Simulation summary

orthorhombic Nb6TiZr2 (Fmmm, no. 69) (under an applied pressure of 3 GPa) was studied in hybrid DFT (HSE06), where its computed band gap E_g equals 0.00 eV.
Within DFT (r2SCAN), BeTa (Cmcm) is found to have a DOS within ~0.2 eV of E_F of 0.607 states/eV per atom, a mean magnitude of the group velocity on the Fermi surface of 4.533 10⁵ m/s, an intraband plasma frequency ω_p (isotropic average) of 5.273 eV and a mean ρ_0 × λ over crystal directions of 8.905 10⁻¹⁶ Ω m².